DFT results

Q: What does MACE-MPA-0 (machine-learned potential) give for Co3Ta2Si4 [P-3m1, No. 164]?
A: The elastic stiffness coefficient c44 is 73.04 GPa, the VRH Poisson's ratio is 0.347, the polycrystalline longitudinal elastic wave velocity vl is 5.612 km s⁻¹, the S-wave velocity of the polycrystalline material is 2.717 km s⁻¹ and the Debye temperature derived from elastic moduli is 373.6 K.

Q: What does MACE-MPA-0+D3(BJ) (machine-learned potential) give for MgCd2Zn3O6 [Cm, No. 8] ((100) biaxial strain, ε∥ = +3.6%, ε⊥ = 0)?
A: The strain energy per atom is 24.55 meV per atom and the mean in-plane stress σ∥ (positive = tensile) is 7.612 GPa.

Task: estimate the GGA-PBE result for HfTi3O8 [P2/m, No. 10] ((001) biaxial strain, ε = -1.2%).
Answer: volume 11.1 Å³ per atom

Q: What does WC give for NiZn [R-3m, No. 166] (initialized in the C2/m phase)?
A: The computed band gap is 0.00 eV.